Computed values

Within HSE12, a sheet of BiAs3S6 (space group P21/m) (1 layer) is found to have a theoretical E_gap of 1.66 eV.
Bismuth incorporated on the tin sublattice (site 2 of 2) in CuGaSn2O6 (space group R3) (1-in-8 replacement) was studied in LDA, where its density of states within about 0.4 eV of the Fermi energy equals 0.493 states/eV per atom.
Cs6GaBAs4 (space group C2) was studied in r2SCAN, where its CBM effective mass equals 0.37 m_e.
Within r2SCAN, Y6Pd4MgGa (space group I4/mmm) is found to have a density of states within about 0.4 eV of the Fermi energy of 0.617 states/eV per atom and an enthalpy of mixing ΔH_mix from the P4/mmm end members Y3Pd2Mg and Y3Pd2Ga of 1.64 meV atom⁻¹.
Within r2SCAN, neutral antisite zinc on the tungsten sublattice (site 1 of 3) in MgZn3W4O16 (space group P2) (relative to the pure elements, supercell of 24 atoms) (remark: doubtful) is found to have a defect formation enthalpy ΔH_f of 11.08 eV.
The (11-20) surface of TiMoC (space group R3m) (4.5 Å film) was studied in HSE06 (remark: doubtful: it includes the strain energy of another functional's geometry), where its specific surface energy equals 3.28 J/m^2.
Within LDA, the (110) surface of LiI (space group Fm-3m) (10.5 Å film) (remark: doubtful: it includes the strain energy of another functional's geometry) is found to have a specific surface energy of 0.30 J/m^2.
Sm3YRh4 (space group Im-3m) was studied in HSE06, where its density of states within about 0.4 eV of the Fermi energy equals 1.098 states/eV per atom, its spin polarization near the Fermi level equals 65.76 %, its highest spin moment of any atom equals 5.681 μB and its enthalpy of mixing ΔH_mix from the Pm-3m end members SmRh and YRh equals 2.582 meV atom⁻¹.
Within SCAN+rVV10, a two-dimensional (2D) nanosheet of ordered SnS0.25Se1.75 (remark: doubtful) is found to have a valence band maximum below the vacuum level of 6.32 eV.
MgRu2Sn2 (space group P4/mbm) was studied in PBEsol+DMFT, where its largest long-lived d-shell local moment in the paramagnetic state equals 0.062 μB, its maximum instantaneous local moment of a d shell equals 1.400 μB and its m*/m_band equals 1.149.
The neutral ruthenium vacancy in SrLaRu2Si2 (space group P4mm) (relative to the pure elements, supercell of 24 atoms) was studied in SG4, where its defect formation enthalpy ΔH_f equals 2.28 eV.
Within r2SCAN, Zr4Zn6Al3Sn3 (space group Fmmm) is found to have an enthalpy of formation of -0.39 eV/atom.
A sheet of W2MoS4Te2 (space group Cm) (2 layers) was studied in r2SCAN+D3(BJ), where its cleavage energy E_cl equals 0.54 J/m^2.
Within r2SCAN, a thin film exposing the (110) face of VPd2Cu (around 8 angstroms thick, outermost copper swapped out for gold) is found to have an electron work function of 4.87 eV.
Within MEAM (force field), FeCoNi10 (space group C2/m) is found to have a shear modulus (VRH average) of 87.50 GPa, an E_VRH of 227.2 GPa, a maximum phonon frequency at Γ (simulation cell) of 313.4 1/cm, an enthalpy of mixing ΔH_mix from the Cmmm end members CoNi5 and FeNi5 of 14.54 meV atom⁻¹, a ν_VRH of 0.298 and a longitudinal sound velocity v_l (polycrystalline) of 5.885 km/s.
Within PBEsol, the (10-10) surface of TaFeGe (space group P-62m) (16.1 Å film) is found to have a ⟨d_NN⟩ of 2.453 Å, a film thickness t from the outermost nuclear positions of 14.92 Å and a shortest nearest-neighbor distance of 2.303 Å.
Sn substituting for As in Sc5As4S (space group I4/m) (1 in 16) was studied in r2SCAN, where its lattice parameter a equals 8.611 Å, its unit-cell parameter c equals 5.452 Å, its average distance from the dopant site to its 6 nearest neighbors equals 2.809 Å and its relative change in mean atomic volume equals 1.264 %.
a Mg3PdIn(110) slab (space group C2/m) (film 8.3 angstroms in thickness) was studied in r2SCAN, where its ⟨d_NN⟩ equals 2.700 Å, its film thickness t from the outermost nuclear positions equals 6.941 Å and its shortest nearest-neighbor distance equals 2.565 Å.
Within vdW-DF2, Bi substituting for Pb in BaCaPb (space group Pnma) (1 in 8) (remark: doubtful) is found to have a net μ_spin per cell of 0.446 μB and a highest spin moment of any atom of 0.007 μB.
Within PBEsol, ScPtPdIn (space group F-43m) is found to have a density of states within about 0.4 eV of the Fermi energy of 0.485 states/eV per atom.
Within r2SCAN, zinc incorporated on the aluminum sublattice (next to 6 Al and 6 Ga) in ordered Ga0.4Al0.6 (space group R-3m) (1-in-21 replacement) is found to have a substitution energy E_sub of 0.11 eV.
Within r2SCAN, Nb3Pd (space group Cmmm) is found to have a cell volume per atom of 17.1 A^3/atom.
A neutral Hf vacancy in HfZrAu2Ge4 (space group P4mm) (32-atom cell) was studied in r2SCAN+SOC, where its density of states within about 0.4 eV of the Fermi energy equals 0.419 states/eV per atom.
Copper incorporated on the palladium sublattice in Pt5Pd3 (space group R-3m) (1-in-12 replacement) was studied in PBEsol, where its lattice parameter a equals 5.496 Å, its unit-cell parameter c equals 13.51 Å, its average distance from the dopant site to its 12 nearest neighbors equals 2.722 Å and its relative change in mean atomic volume equals -0.533 %.
a Cs2YbCl4(100) slab (space group I4/mmm) (film 10.6 angstroms in thickness) was studied in HISS, where its theoretical E_gap equals 3.28 eV.
a MgV4GaC2(11-20) slab (space group P-6m2) (film 5.8 angstroms in thickness) was studied in PBEsol, where its density of states within about 0.2 eV of the Fermi energy equals 0.809 states/eV per atom.
Within HSE06, Ti8Pb3SiN4 (space group R-3m) is found to have a density of states within about 0.4 eV of the Fermi energy of 0.471 states/eV per atom and an enthalpy of mixing ΔH_mix from the R-3m end members Ti2PbN and Ti2SiN of 36.04 meV atom⁻¹.
Within MACE-MPA-0 (machine-learned potential), Sn4Ge4SeS7 (space group P1) (remark: doubtful: it includes the strain energy of another functional's geometry) is found to have an enthalpy of mixing ΔH_mix from the P21/c end members SnGeS2 and SnGeSe2 of 2.024 meV atom⁻¹.
a RbSmSe2(11-20) slab (space group R-3m) (film 4.3 angstroms in thickness) was studied in r2SCAN, where its specific surface energy equals 0.41 J/m^2.
A thin film exposing the (100) face of AuGeTe4 (approximately 10 Å thick, indexed in the ordered unit cell, with Se on the outermost Te sites) was studied in HSE06, where its electron work function equals 5.66 eV.
Palladium incorporated on the platinum sublattice (next to 6 Pt and 6 Rh) in Rh5Pt7 (space group C2/m) (1-in-21 replacement) was studied in r2SCAN, where its substitution energy E_sub equals 0.13 eV.
a Hf2CoN2(001) slab (space group I4/mmm) (film 17.4 angstroms in thickness) was studied in r2SCAN (remark: doubtful: the cells may be in different spin or electronic states, so their differences needn't come from the stated change), where its electron work function equals 2.67 eV.